Relaxed structures from a DFT study of Fe on Ga's site at the perfect screw dislocation in GaAs (F-43m)

They can include metastable forms and reference structures, such as a clean host or a free molecule. Learned potentials proposed many of the starting structures, and made any amorphous part.

The defect in the dipole's cell (As288FeGa287, net moment 5 μB), relaxed in r2SCAN:
576
Lattice="21.2493 -19.6576 2.0034 20.655 19.6576 -2.0062 0 0 16.0337" pbc="T T T"
Ga 30.107 10.233 -0.977
As 27.776 9.466 -0.761
Ga 13.839 6.89 -0.675
As 13.843 9.344 -0.745
As 25.467 6.183 -0.566
Ga 16.156 10.179 -0.597
Ga 23.125 10.261 -0.57
As 16.153 12.634 -0.561
Ga 25.43 13.557 -0.596
As 18.511 6.124 -0.504
Ga 20.822 6.965 -0.488
As 20.811 9.42 -0.53
As 23.115 12.717 -0.509
Ga 18.462 13.476 -0.474
Ga 18.541 3.672 -0.358
As 18.439 15.93 -0.328
Ga 20.738 16.784 -0.298
Ga 40.729 0.401 0.023
As 20.662 19.233 -0.034
Ga 5.789 0.483 0.11
As 25.707 -3.649 0.392
Ga 14.122 -2.954 0.382
Ga 30.043 0.605 0.357
As 5.688 2.922 0.383
Ga 35.984 3.61 0.42
Ga 28.022 -2.796 0.483
As 33.68 2.734 0.583
Ga 8.004 3.696 0.62
As 11.853 -3.882 0.692
As 8.009 6.162 0.734
As 30.401 -6.942 0.841
Ga 11.811 -6.298 0.77
Ga 31.29 6.957 0.897
As 10.335 9.402 0.985
As 31.292 9.414 0.978
As 9.46 -6.97 1.116
Ga 10.329 6.941 1.064
Ga 32.708 -6.139 1.201
As 28.942 6.261 1.21
Ga 12.665 10.175 1.211
As 32.69 -3.654 1.293
As 12.727 2.785 1.332
Ga 28.947 3.839 1.259
Ga 26.616 10.278 1.288
As 15.018 6.091 1.376
Ga 24.302 6.998 1.447
As 17.325 9.379 1.425
As 24.296 9.454 1.418
As 26.616 12.74 1.36
Ga 14.98 13.451 1.428
Ga 7.041 -2.768 1.525
Ga 15.031 3.634 1.522
As 21.991 6.156 1.525
Ga 17.332 6.923 1.477
Ga 19.637 10.217 1.474
As 19.625 12.672 1.524
Ga 21.935 13.514 1.52
As 4.74 -3.64 1.582
Ga 35.024 -2.923 1.583
As 26.662 2.916 1.581
As 10.712 -0.568 1.66
As 19.711 2.851 1.683
Ga 22.013 3.7 1.667
As 21.899 15.967 1.677
As 34.879 -0.479 1.904
Ga 12.946 0.369 1.919
Ga 26.629 0.45 1.921
As 17.503 -0.452 2.026
As 24.356 -0.392 1.998
Ga 2.284 0.438 2.001
Ga 19.796 0.404 1.973
Ga 37.208 0.373 2.003
As 6.958 -0.333 2.094
As 20.007 -16.806 2.288
Ga 22.31 -15.953 2.305
As 22.198 -3.689 2.291
Ga 17.57 -2.904 2.276
Ga 24.5 -2.835 2.329
As 22.284 -13.499 2.442
As 19.922 -6.987 2.442
Ga 22.232 -6.143 2.447
As 15.269 -3.752 2.404
As 37.167 2.814 2.379
Ga 4.534 3.731 2.405
Ga 17.626 -12.743 2.487
Ga 24.595 -12.662 2.517
As 17.619 -10.285 2.54
As 24.593 -10.203 2.548
Ga 19.933 -9.444 2.491
Ga 15.279 -6.205 2.538
As 15.311 -13.584 2.584
As 26.909 -6.904 2.609
As 29.26 -3.622 2.623
Ga 10.612 -2.914 2.611
Ga 26.906 -9.36 2.681
As 9.176 3.013 2.722
Ga 32.491 3.623 2.71
Ga 12.967 -9.476 2.755
As 12.969 -7.027 2.771
Ga 29.24 -6.095 2.789
As 32.474 6.092 2.826
Fe 29.966 0.588 3.011
Ga 30.111 10.247 3.035
Ga 9.076 0.608 3.067
As 11.523 6.109 3.137
As 33.918 -7.03 3.198
Ga 8.289 -6.101 3.185
As 30.135 2.961 3.195
Ga 11.524 3.641 3.231
Ga 13.841 6.918 3.337
Ga 27.779 7.009 3.27
As 13.832 9.379 3.267
As 27.783 9.465 3.265
As 8.314 -3.63 3.36
Ga 31.557 -2.892 3.358
As 25.465 6.189 3.447
Ga 16.152 10.19 3.411
Ga 23.121 10.252 3.439
As 16.144 12.646 3.446
Ga 25.426 13.547 3.405
As 18.504 6.113 3.504
Ga 20.816 6.957 3.519
As 20.808 9.413 3.477
As 23.113 12.708 3.497
Ga 18.455 13.484 3.535
As 36.219 -3.752 3.566
Ga 3.544 -2.834 3.646
As 16.218 2.811 3.587
Ga 25.485 3.735 3.569
Ga 38.52 -2.905 3.693
As 23.182 2.889 3.691
Ga 18.529 3.657 3.651
As 18.426 15.939 3.683
Ga 20.727 16.791 3.715
As 38.453 -0.453 3.943
As 27.904 -0.356 3.928
As 3.387 -0.395 3.988
As 20.958 -0.424 4.002
Ga 16.264 0.372 3.969
Ga 23.234 0.44 3.975
Ga 40.747 0.402 3.997
As 20.637 19.239 3.99
As 13.936 -0.482 4.07
Ga 5.654 0.439 4.074
Ga 33.883 0.365 4.056
As 23.481 -16.771 4.285
Ga 18.825 -16 4.324
As 18.735 -3.728 4.295
Ga 21.035 -2.873 4.266
Ga 18.759 -6.182 4.441
As 25.676 -3.653 4.399
Ga 14.077 -2.927 4.389
As 31.632 -0.545 4.358
As 5.71 2.907 4.394
Ga 35.982 3.632 4.447
As 18.8 -13.544 4.47
As 25.761 -13.474 4.528
Ga 21.112 -12.7 4.455
As 21.102 -10.243 4.497
Ga 23.416 -9.404 4.535
As 16.451 -7.024 4.527
As 23.404 -6.947 4.477
Ga 27.976 -2.796 4.47
Ga 14.145 -12.767 4.635
Ga 16.455 -9.478 4.562
Ga 25.719 -6.11 4.569
As 33.675 2.783 4.63
Ga 28.075 -12.654 4.7
As 14.143 -10.314 4.708
As 28.075 -10.202 4.707
As 11.744 -3.663 4.678
Ga 7.998 3.833 4.68
Ga 11.758 -6.148 4.771
As 7.987 6.255 4.758
Ga 30.402 -9.423 4.938
As 30.409 -6.968 4.856
Ga 31.282 6.928 4.896
As 10.338 9.413 4.996
As 31.286 9.392 4.978
As 9.45 -6.947 5.133
Ga 10.334 6.955 5.071
Ga 32.761 -6.294 5.195
As 28.963 6.141 5.22
As 32.803 -3.876 5.273
Ga 28.958 3.667 5.32
Ga 12.665 10.184 5.252
Ga 26.603 10.288 5.294
As 12.721 2.735 5.37
As 15.012 6.074 5.38
As 17.323 9.375 5.429
As 24.291 9.449 5.428
As 26.6 12.74 5.372
Ga 7.061 -2.811 5.499
Ga 15.028 3.609 5.538
As 21.985 6.156 5.533
Ga 17.328 6.916 5.484
Ga 24.295 6.993 5.458
Ga 19.637 10.216 5.48
As 19.629 12.674 5.527
Ga 14.981 13.446 5.451
Ga 21.941 13.518 5.525
As 4.746 -3.657 5.582
Ga 35.074 -2.954 5.588
As 26.639 2.907 5.584
Ga 9.041 0.555 5.673
As 19.709 2.85 5.688
Ga 22.011 3.703 5.672
As 21.912 15.974 5.678
As 35.135 -0.505 5.931
Ga 26.712 0.465 5.886
As 17.497 -0.461 5.974
As 6.833 -0.39 6.024
As 24.415 -0.389 6.001
Ga 2.277 0.438 6.047
Ga 19.778 0.401 5.951
Ga 37.378 0.378 6.012
Ga 12.852 0.329 6.134
As 20.007 -16.809 6.291
Ga 22.309 -15.961 6.307
As 22.201 -3.687 6.308
Ga 17.559 -2.91 6.271
As 22.286 -13.506 6.449
As 15.26 -3.762 6.384
Ga 24.503 -2.831 6.35
As 37.193 2.811 6.381
Ga 4.531 3.729 6.388
Ga 17.629 -12.735 6.499
Ga 24.597 -12.665 6.526
Ga 19.934 -9.44 6.503
As 19.924 -6.984 6.456
Ga 15.275 -6.216 6.533
Ga 22.235 -6.142 6.46
As 15.314 -13.569 6.606
As 17.621 -10.279 6.554
As 24.587 -10.211 6.555
As 26.896 -6.933 6.612
As 29.219 -3.661 6.6
Ga 12.958 -9.487 6.729
Ga 26.905 -9.39 6.684
As 12.957 -7.031 6.718
As 9.171 2.869 6.654
Ga 29.217 -6.118 6.787
Ga 10.609 -3.015 6.825
Ga 32.431 3.638 6.772
As 32.459 6.103 6.844
As 31.657 -0.604 6.936
Ga 30.106 10.228 7.038
As 10.697 -0.59 7.084
As 11.507 6.102 7.141
Ga 8.267 -6.108 7.206
Ga 31.563 -3.03 7.167
Ga 11.48 3.64 7.207
Ga 27.774 7.005 7.238
As 33.913 -7.021 7.265
As 30.122 2.863 7.316
Ga 13.839 6.89 7.342
As 13.842 9.344 7.272
As 27.777 9.455 7.252
As 8.271 -3.651 7.4
As 25.466 6.176 7.449
Ga 16.156 10.178 7.42
Ga 23.123 10.261 7.447
Ga 25.429 13.558 7.42
As 18.51 6.124 7.514
Ga 20.821 6.965 7.53
As 20.81 9.42 7.487
As 16.154 12.634 7.456
As 23.114 12.718 7.508
Ga 18.462 13.476 7.542
As 36.216 -3.759 7.602
Ga 3.561 -2.826 7.647
As 16.241 2.817 7.603
Ga 25.483 3.72 7.6
Ga 38.515 -2.908 7.716
As 23.175 2.885 7.696
Ga 18.54 3.671 7.66
As 18.44 15.929 7.689
Ga 20.739 16.784 7.719
Ga 33.811 0.326 7.863
As 38.451 -0.46 8.012
As 3.486 -0.382 8.001
As 20.926 -0.421 7.998
As 27.779 -0.396 7.976
Ga 16.428 0.381 7.974
Ga 23.219 0.436 7.956
Ga 40.732 0.402 8.037
As 20.662 19.233 7.983
As 14.187 -0.505 8.058
Ga 5.789 0.483 8.127
As 23.474 -16.769 8.297
Ga 18.837 -15.99 8.332
As 18.719 -3.722 8.301
Ga 21.019 -2.87 8.272
Ga 29.989 0.554 8.313
Ga 18.749 -6.177 8.449
As 25.695 -3.66 8.41
Ga 14.122 -2.955 8.399
As 5.688 2.922 8.4
Ga 35.98 3.608 8.441
As 18.808 -13.538 8.477
As 25.764 -13.473 8.539
Ga 21.117 -12.698 8.461
As 21.106 -10.243 8.505
Ga 23.419 -9.404 8.545
As 16.437 -7.016 8.537
As 23.408 -6.95 8.487
Ga 28.01 -2.816 8.5
Ga 14.13 -12.749 8.649
Ga 16.445 -9.473 8.572
Ga 25.722 -6.114 8.576
As 33.673 2.734 8.61
Ga 8.004 3.696 8.637
Ga 28.071 -12.633 8.744
As 14.123 -10.286 8.717
As 28.075 -10.184 8.734
As 11.853 -3.884 8.709
Ga 11.81 -6.3 8.787
As 8.009 6.162 8.752
As 30.403 -6.95 8.86
Ga 31.287 6.954 8.915
Ga 30.408 -9.413 8.951
As 10.335 9.401 9.004
As 31.291 9.411 8.994
As 9.459 -6.973 9.132
Ga 10.329 6.94 9.082
Ga 32.713 -6.155 9.217
As 28.942 6.25 9.224
Ga 12.666 10.174 9.23
As 32.702 -3.674 9.307
As 12.727 2.785 9.349
Ga 28.95 3.828 9.294
Ga 26.617 10.275 9.3
As 15.017 6.092 9.393
As 17.324 9.379 9.443
As 24.297 9.451 9.434
As 26.616 12.738 9.374
Ga 14.981 13.449 9.446
Ga 7.04 -2.768 9.542
Ga 15.031 3.634 9.54
As 21.992 6.155 9.542
Ga 17.332 6.923 9.494
Ga 24.304 6.995 9.463
Ga 19.637 10.218 9.492
As 19.624 12.673 9.542
Ga 21.934 13.515 9.537
As 4.739 -3.64 9.599
Ga 35.033 -2.928 9.598
As 26.663 2.903 9.595
As 10.713 -0.569 9.677
As 19.712 2.851 9.701
Ga 22.014 3.699 9.685
As 21.899 15.967 9.695
As 34.9 -0.484 9.92
Ga 12.946 0.369 9.936
Ga 26.609 0.436 9.929
As 17.503 -0.453 10.045
As 24.34 -0.398 10.009
Ga 2.284 0.438 10.018
Ga 19.795 0.404 9.995
Ga 37.223 0.374 10.018
As 6.958 -0.333 10.111
As 20.007 -16.806 10.304
Ga 22.31 -15.953 10.321
As 22.194 -3.693 10.308
Ga 17.569 -2.904 10.295
Ga 24.496 -2.838 10.348
As 15.268 -3.752 10.421
As 37.169 2.815 10.397
Ga 4.534 3.731 10.422
As 22.284 -13.499 10.459
Ga 17.625 -12.744 10.505
Ga 24.595 -12.662 10.534
Ga 19.932 -9.445 10.508
As 19.92 -6.989 10.46
Ga 22.23 -6.145 10.465
As 15.309 -13.585 10.602
As 17.618 -10.286 10.557
As 24.592 -10.204 10.565
As 26.909 -6.906 10.626
Ga 15.279 -6.206 10.555
As 29.266 -3.629 10.633
Ga 10.612 -2.915 10.628
Ga 26.905 -9.361 10.698
As 9.176 3.013 10.739
Ga 32.478 3.637 10.748
Ga 12.965 -9.477 10.773
As 12.968 -7.028 10.788
Ga 29.24 -6.098 10.805
As 32.477 6.102 10.845
Ga 30.036 0.6 10.909
Ga 9.076 0.608 11.084
Ga 30.112 10.249 11.05
As 33.919 -7.033 11.219
Ga 8.289 -6.102 11.2
As 30.13 3.006 11.249
Ga 11.524 3.641 11.248
As 11.523 6.109 11.155
Ga 27.78 7.012 11.282
As 13.831 9.38 11.286
As 27.783 9.467 11.279
As 8.314 -3.631 11.376
Ga 31.568 -2.911 11.362
Ga 13.841 6.919 11.355
Ga 16.152 10.191 11.429
Ga 25.427 13.546 11.42
As 18.505 6.113 11.521
As 25.468 6.186 11.462
Ga 20.817 6.957 11.536
As 20.808 9.412 11.493
Ga 23.122 10.252 11.455
As 16.143 12.647 11.465
As 23.113 12.707 11.513
As 36.221 -3.755 11.585
As 16.219 2.811 11.604
Ga 25.49 3.731 11.584
Ga 18.454 13.484 11.553
Ga 38.521 -2.905 11.71
Ga 3.544 -2.834 11.663
As 23.187 2.888 11.708
Ga 18.53 3.657 11.669
As 18.424 15.939 11.702
Ga 20.726 16.791 11.733
As 27.92 -0.33 11.906
As 38.457 -0.454 11.962
As 3.386 -0.395 12.005
As 20.965 -0.422 12.022
Ga 16.265 0.373 11.988
Ga 23.245 0.439 11.998
Ga 40.749 0.402 12.015
As 20.635 19.24 12.009
As 13.937 -0.482 12.088
Ga 5.653 0.439 12.091
Ga 33.899 0.367 12.065
As 23.481 -16.771 12.301
Ga 18.826 -15.998 12.34
As 18.738 -3.726 12.312
Ga 21.038 -2.872 12.285
As 31.671 -0.576 12.298
As 25.693 -3.638 12.412
Ga 14.078 -2.926 12.406
As 5.71 2.908 12.41
As 18.801 -13.542 12.487
As 25.762 -13.473 12.545
Ga 21.113 -12.697 12.472
As 21.105 -10.24 12.514
As 16.453 -7.021 12.544
As 23.41 -6.941 12.493
Ga 18.761 -6.18 12.458
Ga 27.996 -2.765 12.47
Ga 35.984 3.633 12.465
Ga 16.457 -9.476 12.579
Ga 23.419 -9.399 12.552
Ga 25.726 -6.097 12.584
As 33.681 2.785 12.649
Ga 14.146 -12.762 12.653
Ga 28.075 -12.653 12.717
As 14.146 -10.31 12.725
As 28.076 -10.201 12.725
As 11.744 -3.662 12.695
Ga 7.997 3.833 12.697
Ga 11.759 -6.147 12.788
As 7.988 6.255 12.775
As 30.41 -6.965 12.873
Ga 31.284 6.942 12.914
Ga 30.401 -9.42 12.955
As 10.338 9.415 13.013
As 31.289 9.402 12.996
As 9.451 -6.946 13.149
Ga 10.333 6.957 13.089
Ga 32.761 -6.29 13.218
As 28.963 6.167 13.242
As 32.799 -3.874 13.295
Ga 28.961 3.703 13.345
Ga 12.664 10.187 13.271
Ga 26.604 10.289 13.309
As 12.721 2.735 13.387
As 15.013 6.074 13.397
As 17.324 9.376 13.446
As 24.292 9.449 13.444
As 26.6 12.74 13.388
Ga 7.061 -2.811 13.515
As 21.987 6.156 13.55
Ga 17.328 6.917 13.501
Ga 24.298 6.993 13.473
Ga 19.638 10.216 13.497
As 19.63 12.674 13.544
Ga 14.979 13.449 13.469
Ga 21.942 13.518 13.541
As 4.747 -3.657 13.598
Ga 35.07 -2.954 13.604
As 26.648 2.923 13.604
Ga 15.029 3.609 13.555
Ga 9.041 0.555 13.69
As 19.711 2.851 13.705
Ga 22.014 3.703 13.688
As 21.912 15.974 13.695
As 35.135 -0.505 13.949
Ga 26.764 0.484 13.901
As 17.501 -0.459 13.992
As 6.832 -0.39 14.04
As 24.453 -0.378 14.016
Ga 19.784 0.402 13.97
Ga 37.377 0.375 14.031
Ga 2.276 0.438 14.065
Ga 12.851 0.329 14.151
As 20.008 -16.808 14.308
Ga 22.31 -15.959 14.324
As 22.212 -3.68 14.324
Ga 17.561 -2.907 14.288
As 15.262 -3.76 14.401
Ga 24.517 -2.821 14.364
As 37.198 2.811 14.396
Ga 4.53 3.729 14.404
As 22.287 -13.504 14.466
Ga 17.631 -12.733 14.516
Ga 24.598 -12.662 14.543
Ga 19.937 -9.436 14.52
As 19.929 -6.98 14.473
Ga 15.277 -6.213 14.55
Ga 22.24 -6.136 14.476
As 15.317 -13.566 14.623
As 17.624 -10.276 14.571
As 24.589 -10.207 14.572
As 26.9 -6.925 14.627
As 29.225 -3.644 14.612
Ga 12.962 -9.481 14.745
Ga 26.907 -9.383 14.7
As 12.96 -7.026 14.734
As 9.171 2.869 14.671
Ga 29.219 -6.102 14.801
Ga 10.61 -3.015 14.842
Ga 32.437 3.652 14.786
As 31.629 -0.563 14.92
As 32.464 6.114 14.858
As 10.696 -0.59 15.1
Ga 8.268 -6.108 15.222
Ga 31.562 -2.988 15.179
Ga 11.48 3.64 15.223
As 11.508 6.103 15.157
As 33.911 -7.018 15.287
As 30.128 2.888 15.325
Ga 27.773 7.019 15.257
As 8.272 -3.651 15.417
As 36.21 -3.756 15.621
As 16.242 2.817 15.62
Ga 25.484 3.728 15.615
Ga 38.51 -2.907 15.735
Ga 3.561 -2.827 15.663
As 23.179 2.888 15.713
Ga 33.784 0.319 15.87
As 38.447 -0.46 16.034
As 3.486 -0.383 16.018
As 20.941 -0.417 16.015
As 27.824 -0.367 16.014
Ga 16.428 0.381 15.99
Ga 23.24 0.439 15.97
As 14.187 -0.504 16.075
As 23.474 -16.768 16.314
Ga 18.839 -15.989 16.349
As 18.724 -3.719 16.317
Ga 21.025 -2.866 16.286
As 18.81 -13.537 16.494
Ga 21.119 -12.695 16.478
As 21.109 -10.24 16.522
As 23.413 -6.944 16.504
Ga 18.752 -6.174 16.465
As 25.764 -13.472 16.556
Ga 16.448 -9.469 16.588
Ga 23.422 -9.4 16.561
As 16.441 -7.013 16.554
Ga 25.727 -6.105 16.592
Ga 14.134 -12.743 16.664
As 14.127 -10.281 16.734
As 28.076 -10.181 16.75
Ga 28.071 -12.631 16.761
Ga 30.408 -9.407 16.967
